{"compound": "TlPbO3", "space_group": "R-3", "method": "r2SCAN meta-GGA", "G [GPa]": 33, "Young's modulus of elasticity [GPa]": 89}
{"compound": "Sn2SiS4", "space_group": "P2_1/c", "method": "r²SCAN+rVV10", "G [GPa]": 11, "Young's modulus of elasticity [GPa]": 28}
{"compound": "SrSn2S3", "space_group": "Imm2", "method": "r²SCAN+rVV10", "G [GPa]": 25, "Young's modulus of elasticity [GPa]": 62}
{"compound": "Ta3Ru2", "space_group": "P4/m", "method": "GGA-PBEsol", "G [GPa]": 83, "Young's modulus of elasticity [GPa]": 226}